When lead aluminate (space group Cm) is calculated with DFT (r2SCAN), the shear modulus is 40 GPa and the Young's modulus is 105 GPa.
When Li7Ag2As3 (space group Cc) is calculated with r2SCAN+rVV10, the shear modulus is 30 GPa and the Young's modulus is 76 GPa.
We ran DFT (r2SCAN) on Rb2KInSb2 (space group Ibam) and found that its shear modulus is 7 GPa and its Young's modulus is 19 GPa.
When AcRhSi₃ (space group I4mm) is calculated with DFT (r2SCAN), the shear modulus is 64 GPa and the Young's modulus is 162 GPa.